At the r²SCAN level, a Na_Hf center in HZO (space group P21, no. 4) (an ordered alloy) (remark: this charge state isn't settled) shows a QTAIM charge of the Na atom with the defect in the +2 charge state of 0.87 e, a QTAIM charge of the Na atom with the defect in the 0 charge state of 0.87 e, a QTAIM charge of the Na atom with the defect in the -1 charge state of 0.87 e and a QTAIM charge of the Na atom with the defect in the -3 charge state of 0.87 e.
According to r²SCAN, a Na_i center in indium gallium zinc oxide (space group R3m, no. 160) has a QTAIM charge of the Na atom with the defect in the +1 charge state of 0.83 e.
At the r²SCAN level, a Na_i center in α-silicon nitride (space group P31c, no. 159) (remark: this charge state isn't settled; may be far off, from a poor partition) shows a QTAIM charge of the Na atom with the defect in the -1 charge state of 0.85 e.
According to r²SCAN, a Na_Ge center in zinc blende GeSi (space group F-43m, no. 216) has a QTAIM charge of the Na atom with the defect in the -1 charge state of 0.80 e and a QTAIM charge of the Na atom with the defect in the -2 charge state of 0.80 e.
According to r²SCAN, a Na_i center in monoclinic hafnium dioxide (space group P21/c, no. 14) has a QTAIM charge of the Na atom with the defect in the +1 charge state of 0.82 e.
At the r²SCAN level, Na on C's site in 4H-SiC (space group P63mc) (on the 2b site with 4 Si neighbours at a mean 1.88 Å) (remark: this charge state isn't settled) shows a QTAIM charge of the Na atom with the defect in the +3 charge state of 0.74 e, a QTAIM charge of the Na atom with the defect in the +2 charge state of 0.75 e, a QTAIM charge of the Na atom with the defect in the +1 charge state of 0.76 e and a QTAIM charge of the Na atom with the defect in the -1 charge state of 0.76 e.
At the r2SCAN+rVV10 level, Na on Mo's site in 2H-MoSe2 (space group P63/mmc) shows a QTAIM charge of the Na atom with the defect in the +1 charge state of 0.80 e, a QTAIM charge of the Na atom with the defect in the 0 charge state of 0.80 e, a QTAIM charge of the Na atom with the defect in the -1 charge state of 0.80 e and a QTAIM charge of the Na atom with the defect in the -2 charge state of 0.80 e.